Computed values

1. Mg$_3$TeSe$_2$ (Immm): DFT (PBEsol) volume 22.1 Å³ per atom
2. LiBSe2 (I-42d), -1.5% uniaxial strain along [001]: rSCAN hole mass (harmonic mean over directions) 0.386 m_e, median energy of the optical transitions 6.357 eV, energy relative to the unstrained cell 0.464 meV/atom, uniaxial stress, positive in tension -0.543 GPa
3. Lu$_2$O$_3$ (R-3c): DFT (PBEsol) density 9.788 g/cm³, mean distance to the nearest neighbour 2.178 Å, lattice constant a 5.624 Å, lattice constant c 14.79 Å, mean distance from the Lu site to its 6 nearest neighbours 2.236 Å [observed: Lu2O3 (Mn2O3 type, Ia-3): density = 9.423 g/cm³ (293 K, X-ray)]
4. Pd3FePt4 (P4/mmm), on the lattice of Mn3FePt4: optB88-vdW density of states within about 0.2 eV of the Fermi level 1.395 states/eV per atom, spin polarisation near the Fermi level -11.67 %, largest spin moment on one atom 3.050 μB